HISS predicts that normal O site near the interface of an amorphous HfO₂ film on amorphous InGa₃Zn₂O₈ (1.4 Å into the amorphous InGa3Zn2O8 from interface 1, total charge +1, reaction: O-H → H on another O, sought towards the channel's middle) (remark: one path at one site in one model; the products have a lower arrangement; not checked against measurements) has an E_TS − E_FS of 0.21 eV and a ΔE_rxn of -0.02 eV.
r²SCAN+rVV10 gives the etch step (*O)2SiF(OH) + HF(g) + H2O(g) → (*O)SiF2(OH) + *OH + H2O(g) (HF breaking the Si-O back bond, with H2O as the proton's relay) on hydroxylated α-quartz SiO₂(0001) surface with a geminal silanol density of 9.7 OH/nm² (1.44 nm² cell) (remark: this method missed its lab check on barriers; a higher saddle may lie on the way; the saddle covers only a later part of the step; the saddle covers only part of the step) a barrier for the reverse step, starting from the adsorbed products of 0.65 eV.
r²SCAN+rVV10 gives the reaction O-H* + O-Zr(NEtMe)3* → (O)2Zr(NEtMe)2* + HNEtMe (later ligand exchange; following O-H* + Zr(NEtMe)4 → O-Zr(NEtMe)3* + HNEtMe; the grafted Zr is bonded to one O and one OH of the surface) on amorphous InGaZnO₄ surface with an OH density of 6.9 nm⁻² (1.16 nm² cell) (remark: this method missed its lab check on barriers; a higher saddle may lie on the way; may be largely strain; one patch of a glass that a learned potential made; other bonds change too; the saddle covers only a later part of the step; the saddle may be that of another motion) a ΔE‡_rev (adsorbed products) of 0.87 eV and an overall barrier height, largest energy difference between any state and a later, higher one, counting desorption of 0.98 eV.
HISS predicts that O vacancy in the vicinity of the a-InGaZnO₄/a-SiO₂ interface (model no. 2) (0.4 Å into the amorphous SiO2 from interface 1, total charge +1, reaction: H in the O vacancy → the vacancy + H on a nearby anion) (remark: one path at one site in one model; an end point may not be fully relaxed; may include a change elsewhere in the stack; more than one step, with one saddle converged; the products have a lower arrangement; not checked against measurements) has an E_TS − E_FS of 0.27 eV.
RPBE gives a-HfO₂/a-InGaZnO₄ interface with a nearby oxygen vacancy (6.7 Å into the amorphous InGaZnO4 from interface 2, total charge 0, reaction: the O vacancy + H2 → 2 H on its cations) (remark: one path at one site in one model; may include a change elsewhere in the stack; the products have a lower arrangement; not checked against measurements) an E_TS − E_FS of 0.89 eV.
HSE06-D3(BJ)//r²SCAN+rVV10 gives the etch step *AlF3 + HCl(g) → *AlF3-Cl + H (on 1 O) (HCl splitting its H-Cl bond) on fluorinated α-Al2O3(1-102), with 8.2 terminal F and 8.2 bridging F per nm² (1.22 nm² cell) (remark: not checked against measurements; a higher saddle may lie on the way; a lower path may exist; a surface atom is also pulled from its site; other bonds change too; the product isn't quite the equation's; the saddle covers only a later part of the step; the saddle covers only part of the step; the surface is metastable, as it has a lower form) an E_a (reverse) of 3.12 eV.
HSE06-D3(BJ)//r²SCAN+rVV10 predicts that the reaction Si2H6(g) → SiH3* + SiH3* (dissociative adsorption; SiH3 goes to the Si atom and SiH3 to the Sn atom) at the two atoms of one dimer (bare Si and bare Sn) on otherwise hydrogen-terminated Si(001) 2x1 surface (2.36 nm² cell) (remark: r2SCAN+rVV10 missed its lab check on barriers; one fragment hasn't reached its own site; other bonds change too) has an energy barrier of the reverse step of 0.46 eV.
rev-vdW-DF2//r²SCAN+rVV10 gives the etch step (*Si)2(*SiBr)SiBr → (*Si)2SiBr2 + *Si (Br moving from its neighbour; once the site has reacted with 1 Br2) on bare Si(100) slab with p(2×2) buckled dimer rows (1.18 nm² cell) (remark: r2SCAN+rVV10 missed its lab check on barriers; other bonds change too; the product isn't quite the equation's) an E_b,rev of 1.12 eV.
RPBE//r²SCAN+rVV10 gives the reaction CH3* + H* → CH4(g) (recombinative desorption) at two neighbouring atoms of a step's edge (Ge-CH3 and Ge-H) on otherwise H-saturated Si(001)(2×1) containing SB steps without rebonding (4.73 nm² cell) (remark: r2SCAN+rVV10 missed its lab check on barriers; a spin crossing wasn't calculated; a state with two lone dangling bonds may have a lower, spin-polarized form; its electronic state is in doubt) a ΔE‡_rev (adsorbed products) of 1.55 eV.
rev-vdW-DF2//r²SCAN+rVV10 predicts that the reaction O-GaMe2* + O → O-GaMe(CH2)* + OH (hydrogen abstraction by a radical; following O-H* + GaMe3 → O-GaMe2* + CH4; the grafted Ga is bonded to one O and one OH of the surface) on β-phase Ga₂O₃(010) surface after hydroxylation, with areal densities of 5.8 nm⁻² for terminal OH and 5.8 nm⁻² for bridging OH (1.37 nm² cell) (remark: not checked against measurements; a spin crossing wasn't calculated; its electronic state is in doubt) has a ΔE‡_rev (adsorbed products) of 0.66 eV and an overall barrier height, largest energy difference between any state and a later, higher one, counting desorption of 0.83 eV.
rev-vdW-DF2//r²SCAN+rVV10 gives the etch step *NbO + *F → NbOF(g) (the Nb is an adatom, and takes F from the terrace) on Nb(110) whose terrace holds 7.3 F atoms per nm² (1.23 nm² cell) (remark: not checked against measurements) a barrier for the reverse step, starting from the adsorbed products of 0.36 eV.
HISS gives a Ga dangling bond (backed by two As and one O) near the interface of Al2O3 on cation-terminated In0.5Ga0.5As(001) (0.5 Å into the In0.5Ga0.5As from interface 1, the upper cation-terminated (001) face of In0.5Ga0.5As against Al2O3, total charge +1, reaction: Ga-H → bare Ga + H in a nearby bond) (remark: one path at one site in one model; the bonds that change differ from those named; a higher saddle may be missing; not checked against measurements) an E_TS − E_FS of 1.06 eV.
r²SCAN+rVV10 gives a Si dangling bond with mixed back-bonding (two O, one Si) near SiO₂-covered Si(110) (1.4 Å into the amorphous SiO2 from interface 1, total charge 0, reaction: Si• + NH3 → Si-NH2 + H) (remark: one path at one site in one model; the released atom ends up bonded, not free; an end point may not be fully relaxed; more than one step, with one saddle converged; the path dips below its end; not checked against measurements) an E_TS − E_FS of 0.69 eV.
DFT (r2SCAN) predicts that a C dangling bond (three Si back bonds) near the interface of SiO₂ with the polar faces of 4H-SiC (0.8 Å into the 4H-SiC from interface 2, the C face, (000-1), of 4H-SiC against SiO2, total charge 0, reaction: C-H + H2O → C-OH + H2) (remark: one path at one site in one model; not checked against measurements) has an E_TS − E_FS of 3.67 eV.
hybrid DFT (HSE06) predicts that an O vacancy near the interface of amorphous Al2O3 on ZnO(11-20) (2.3 Å into the ZnO from interface 1, total charge +1, reaction: H in the O vacancy → the vacancy + H on a nearby anion) (remark: one path at one site in one model; the products have a lower arrangement; not checked against measurements) has an E_TS − E_FS of 0.50 eV and a ΔE_rxn of 1.10 eV.
HSE06-D3(BJ)//r²SCAN+rVV10 predicts that the reaction GeH4(g) → GeH3* + H* (dissociative adsorption) at the two atoms of one dimer (bare Ge and bare Ge) on otherwise chlorine-terminated Ge(001) 2x1 surface (2.56 nm² cell) (remark: r2SCAN+rVV10 missed its lab check on barriers; other bonds change too; the product isn't quite the equation's) has an energy barrier of the reverse step of 0.54 eV.
RPBE//r²SCAN+rVV10 predicts that the etch step *TiF2 + HCl(g) → *TiF2-Cl + H (on 1 F) (HCl splitting its H-Cl bond) on fluorinated anatase TiO2(101), with 5.2 terminal F and 5.2 bridging F per nm² (1.16 nm² cell) (remark: not checked against measurements; other bonds change too; the product isn't quite the equation's) has an E_a (reverse) of 1.02 eV.
ωB97M-V//r²SCAN+rVV10 predicts that the ligand transfer F* + AlCl(CH3)2 → CH3* + AlFCl(CH3), which hands CH3 to the added Al atom (originally bonded to 5 F; already with 2 CH3 in place of as many F) on α-AlF3(01-12) with one added AlF3 unit (1.92 nm² cell) (remark: r2SCAN+rVV10 missed its lab check on barriers; a higher saddle may lie on the way; other bonds change too) has a barrier for the reverse step, starting from the adsorbed products of 1.29 eV and a maximum energy climb along the path through desorption, from any state to a later one of 2.37 eV.
DFT (r2SCAN) predicts that a Si dangling bond (backed by one Ge, one O and one Si) near the interface of HfO2/SiO2 on Si0.75Ge0.25(001) strained to Si (0.6 Å into the Si0.75Ge0.25 from interface 1, the upper (001) face of Si0.75Ge0.25 against SiO2, total charge 0, reaction: Si-H + NH3 → Si-NH2 + H2) (remark: one path at one site in one model; an end point may not be fully relaxed; the products have a lower arrangement; not checked against measurements) has an E_TS − E_FS of 0.97 eV and a ΔE_rxn of 2.73 eV.
r²SCAN+rVV10 predicts that a Si dangling bond (backed by two Si and one O) near the interface of HfO2/SiO2 on Si(001) (0.5 Å into the Si from interface 4, the lower (001) face of Si against SiO2, total charge 0, reaction: Si-H + H2O → Si-OH + H2) (remark: one path at one site in one model; more than one step, with one saddle converged; the products have a lower arrangement; not checked against measurements) has an E_TS − E_FS of 1.40 eV.
RPBE predicts that a regular Si-O bond near the interface of SiO2 on the polar faces of GaN (1.3 Å into the amorphous SiO2 from interface 1, the Ga face, (0001), of GaN against SiO2, total charge 0, reaction: Si-O + H2O → Si-OH + H-O) (remark: one path at one site in one model; an end point may not be fully relaxed; more than one step, with one saddle converged; the products have a lower arrangement; not checked against measurements) has an E_TS − E_FS of 1.97 eV.
HSE06-D3(BJ)//r²SCAN+rVV10 gives the etch step *HfF4 + HCl(g) → *HfF4-Cl + H (on 1 O) (HCl splitting its H-Cl bond) on amorphous HfO2 with 6.7 F per nm² (at a site where one Hf atom starts bonded to O at 1.96, O at 2.03, O at 2.03, F at 2.16, F at 2.18, F at 2.25, F at 2.43 Å, 1.19 nm² cell) (remark: not checked against measurements; a barrierless path may exist; a higher saddle may lie on the way; one patch of a glass that a learned potential made; one site of one small amorphous model; other bonds change too; the product isn't quite the equation's; the saddle covers only a later part of the step; the saddle covers only part of the step; the saddle may be that of another motion; the surface is metastable, as it has a lower form) an E_b,rev of 0.58 eV.
rev-vdW-DF2//r²SCAN+rVV10 gives the etch step (*N)2Si(OH)2 + H2O(g) → (*N)Si(OH)3 + *NH (H2O breaking the Si-N back bond; once the site has reacted with 1 H2O; the site also has a dative bond to *NH2) on Si₃N₄(0001) (β phase) covered by NH₂ at 6.0 per nm² and NH at 6.0 per nm² (1.50 nm² cell) (remark: r2SCAN+rVV10 missed its lab check on barriers; a higher saddle may lie on the way; a lower path may exist; other bonds change too) an E_b,rev of 1.89 eV.
RPBE gives normal Si-O bond near the interface of a-ZrO₂ on a-SiO₂ (1.4 Å into the amorphous SiO2 from interface 1, total charge 0, reaction: Si-O + H2 → Si-H + H-O) (remark: one path at one site in one model; the products have a lower arrangement; not checked against measurements) an E_TS − E_FS of 1.09 eV and a ΔE_rxn of 2.78 eV.